{"formula": "MgAu3Cu", "sg": "C2/c", "case": "Li substituting for Mg, 1 in 6", "xc": "r2SCAN meta-GGA", "N(E) within ~0.4 eV of EF [states/eV per atom]": 0.276}
{"formula": "Y2Pt4Ga3Si", "sg": "P-4m2, No. 115", "case": "In atom occupying a Si lattice site, sublattice concentration 1/4", "xc": "HSE06 hybrid DFT", "N(E) within ~0.4 eV of EF [states/eV per atom]": 0.340}